Calculated properties

PBEsol on HSE06 geometries predicts that a Li dopant on an Al site adjacent to a Ga dopant on an Al site in wurtzite AlN (charge 0, spin 1, about Cs symmetry, nucleus: N with 3 Al at 1.89 to 1.92 Å and 1 Li at 2.21 Å, with the most spin) has an a$_{iso}$(¹⁴N) of 6.44 MHz, a ¹⁴N anisotropic hyperfine constant b (A∥ = a + 2b) of 13.0 MHz, a C$_Q$(¹⁴N) of 4.00 MHz and a Voronoi spin population of the atom of 0.571 electrons.
DD-PBE0 on HSE06 geometries predicts that interstitial Pt in wurtzite GaN (charge +1, spin 1/2, about C1 symmetry, nucleus: N with 3 Ga at 1.90 to 2.10 Å and 1 Pt at 1.95 Å, 1.95 Å from the atom with the most spin) has an a$_{iso}$(¹⁴N) of 11.7 MHz, a ¹⁴N anisotropic hyperfine constant b (A∥ = a + 2b) of 15.8 MHz, a C$_Q$(¹⁴N) of -1.54 MHz and a Voronoi spin population of the atom of 0.309 electrons.
r²SCAN on HSE06 geometries gives a Cr dopant on a B site in c-BN (charge 0, spin 3/2, about C2v symmetry, nucleus: N with 3 B at 1.49 to 1.53 Å and 1 Cr at 1.81 Å, 1.81 Å from the atom with the most spin, mean of 2 alike) (remark: in a test radical the isotropic part was over 25% off the all-electron value) an a$_{iso}$(¹⁴N) of -0.73 MHz and a ¹⁴N anisotropic hyperfine constant b (A∥ = a + 2b) of 1.23 MHz.